DFT results

Calculations on YCrO3 [Pnma] with revTPSS (remark: not the ground state; doubtful) yield a CBM effective mass of 1.94 mₑ.